First-principles data

[DFT (PBEsol)] Be4CoAl (space group F-43m) (remark: doubtful): static ε_r = 44
[DFT (PBEsol)] ZnSiO3 (space group R3c): static ε_r = 25
[DFT (LDA)] RbKCu2C4 (space group P-4m2), 1 + 1 superlattice (remark: doubtful: it relaxed to a cell whose proportions differ from the given one's by over 8%): static ε_r = 7
[DFT (PBEsol)] AlGaN2 (space group P-4m2), 2 + 2 superlattice: static ε_r = 9